Computed values

AgBGeO4 (I-4) | r2SCAN | ΔEf -1.7 eV per atom
MoWTa2C2 (Pm) | r2SCAN | ΔEf -0.4 eV per atom